When RbMgBi in P4/nmm is calculated with DFT-LDA, the elastic Debye temperature is 163.0 K.
We ran HSE06 hybrid DFT on SrIrZn in P-6m2 and found that its elastic Debye temperature is 214.8 K.